compound	system	method	remark	local band energy relative to EF in cation plane 1, with the defect minus without [eV]	local band energy relative to EF in cation plane 2, with the defect minus without [eV]	local band energy relative to EF in cation plane 3, with the defect minus without [eV]	local band energy relative to EF in cation plane 4, with the defect minus without [eV]	local band energy relative to EF in cation plane 5, with the defect minus without [eV]	local band energy relative to EF in cation plane 6, with the defect minus without [eV]
wurtzite Al0.67Sc0.33N(0001) film sandwiched between two Mo(110) electrodes under short-circuit boundary conditions	8 cation planes thick, ordered alloy with zigzag chains of the rarer cation, bcc Mo strained to fit the film, abrupt single-domain model, polarized from bottom to top, with one N vacancy in the layer of cation plane 2 from the bottom, one per 83 Å², neutral cell, planes counted from the interface that the polarization points away from	r2SCAN+rVV10	not checked against measurements	-0.09	-0.24	-0.08	-0.05	-0.04	-0.03
wurtzite Al0.67Sc0.33N(0001) film sandwiched between two Pt(111) electrodes under short-circuit boundary conditions	8 cation planes thick, ordered alloy with zigzag chains of the rarer cation, fcc Pt strained to fit the film, abrupt single-domain model, polarized from bottom to top, with one added N atom in the layer of cation plane 5 from the bottom, one per 55 Å², neutral cell, planes counted from the interface that the polarization points away from	r2SCAN+rVV10	not checked against measurements	0.10	0.23	0.35	0.37	0.40	0.20